DFT results

monoclinic BiSbS3 in No. 12 / PBEsol / electronic DOS in a window of about ±0.2 eV centered on the Fermi energy 0.215 states/eV per atom
IrNiAg3Pt2 in Cm / HSE12 / electronic DOS in a window of about ±0.2 eV centered on the Fermi energy 0.272 states/eV per atom / spin polarization P close to the Fermi level -18.92 % / highest spin moment of any atom 1.212 μB
NbWCN in P3m1 / WC / electronic DOS in a window of about ±0.2 eV centered on the Fermi energy 0.453 states/eV per atom
cubic OsTa3 in No. 223, -1.5% uniaxial strain along [110] / LDA / electronic DOS in a window of about ±0.2 eV centered on the Fermi energy 0.590 states/eV per atom
LaCe5IrSe2 in Amm2 / PBEsol / electronic DOS in a window of about ±0.2 eV centered on the Fermi energy 2.794 states/eV per atom
tetragonal Mn2Ni5Cu in No. 139 / rMS-RPBEl / electronic DOS in a window of about ±0.2 eV centered on the Fermi energy 0.681 states/eV per atom / spin polarization P close to the Fermi level -29.03 % / highest spin moment of any atom 3.584 μB
rhombohedral WV4 in No. 166 / PBEsol / electronic DOS in a window of about ±0.2 eV centered on the Fermi energy 1.394 states/eV per atom
HfFeBC in P4/nmm / r2SCAN (remark: not the ground state) / electronic DOS in a window of about ±0.2 eV centered on the Fermi energy 0.346 states/eV per atom / spin polarization P close to the Fermi level -15.92 % / highest spin moment of any atom 1.858 μB
monoclinic Ir3ZrGe2Si2 in No. 6 / r2SCAN+rVV10 / electronic DOS in a window of about ±0.2 eV centered on the Fermi energy 0.419 states/eV per atom
tetragonal Al2PtNi in No. 123, +4.5% shear strain between [100] and [001] / LDA / electronic DOS in a window of about ±0.2 eV centered on the Fermi energy 0.402 states/eV per atom / avg. Fermi velocity v_F 6.766 10⁵ m/s / strain-induced change in total energy 9.167 meV atom⁻¹ / shearing stress (τ) 5.123 GPa
hexagonal WV2CrN4 in No. 187, +3% uniaxial strain along [0001] / SOGGA / electronic DOS in a window of about ±0.2 eV centered on the Fermi energy 0.536 states/eV per atom / strain-induced change in total energy 18.90 meV atom⁻¹ / axial stress under uniaxial loading (tensile positive) 23.38 GPa
monoclinic SnCa2Te5 in No. 8, on the lattice of Ba2SnTe5 / r2SCAN / electronic DOS in a window of about ±0.2 eV centered on the Fermi energy 0.076 states/eV per atom
Nb3Pd2 in I4/mmm / r2SCAN / electronic DOS in a window of about ±0.2 eV centered on the Fermi energy 0.731 states/eV per atom
NiAs-type TiSb in P63/mmc / r2SCAN+SOC / electronic DOS in a window of about ±0.2 eV centered on the Fermi energy 0.765 states/eV per atom
orthorhombic GaPt2Sc3 in No. 71, +0.5% biaxial strain in the (010) plane / SCAN+rVV10 / electronic DOS in a window of about ±0.2 eV centered on the Fermi energy 0.514 states/eV per atom
orthorhombic AlPd3 in No. 65, on the lattice of Ni3Al / HSE06 / electronic DOS in a window of about ±0.2 eV centered on the Fermi energy 0.252 states/eV per atom
cubic Y6Mg2N in No. 225, -2.4% biaxial strain in the (001) plane / TASK / electronic DOS in a window of about ±0.2 eV centered on the Fermi energy 0.544 states/eV per atom
orthorhombic Zn4CuIrBa2 in No. 38 / r2SCAN / electronic DOS in a window of about ±0.2 eV centered on the Fermi energy 0.504 states/eV per atom
orthorhombic V2WC in No. 63, +3% uniaxial strain along [100], other dimensions held / r2SCAN / electronic DOS in a window of about ±0.2 eV centered on the Fermi energy 0.459 states/eV per atom / strain-induced change in total energy 14.57 meV atom⁻¹ / axial stress under uniaxial loading (tensile positive) 13.51 GPa
tetragonal Zn2Co2La in No. 139, on the lattice of LaPt2Zn2 / LAK / electronic DOS in a window of about ±0.2 eV centered on the Fermi energy 0.736 states/eV per atom / spin polarization P close to the Fermi level -37.37 % / highest spin moment of any atom 1.927 μB
tetragonal GaNi6Mg in No. 123 / r2SCAN+SOC / electronic DOS in a window of about ±0.2 eV centered on the Fermi energy 0.610 states/eV per atom / highest spin moment of any atom 0.462 μB / max. abs. orbital moment on a single atom 0.030 μB
orthorhombic SnZnBa2 in No. 44 / PBEsol (remark: doubtful) / electronic DOS in a window of about ±0.2 eV centered on the Fermi energy 0.759 states/eV per atom
tetragonal Sn2NiPd in No. 99, +3% biaxial strain in the (001) plane / HSE06 / electronic DOS in a window of about ±0.2 eV centered on the Fermi energy 0.275 states/eV per atom / avg. Fermi velocity v_F 8.219 10⁵ m/s
SrMnAl6 in P4/mmm / LDA / electronic DOS in a window of about ±0.2 eV centered on the Fermi energy 0.577 states/eV per atom / spin polarization P close to the Fermi level -34.21 % / highest spin moment of any atom 2.113 μB / E_MAE (easy axis > 0) -0.020 meV atom⁻¹ / magnetocrystalline anisotropy energy density (positive for an easy axis) -0.168 MJ/m³ / orbital part of the moment on the most strongly magnetic element 0.041 μB